Simulation summary

Formula & Symmetry & Theory & Remark & Result \\
\hline
triclinic Al6 Ga3 In2 P12 Sc1 & P1, No. 1 & DFT (LDA) & - & ΔH$_{mix}$ relative to InGaAl$_{2}$P$_{4}$ (Pm) and ScGaAl$_{2}$P$_{4}$ (Pm) -0.185 meV atom⁻¹; harmonic average of the effective mass of holes over crystal directions 0.440 m_e \\
ScInGa2Al4P8 & Pm & PBE0 & doubtful: it includes the strain energy of another functional's geometry & ΔH$_{mix}$ relative to InGaAl$_{2}$P$_{4}$ (Pm) and ScGaAl$_{2}$P$_{4}$ (Pm) -0.273 meV atom⁻¹ \\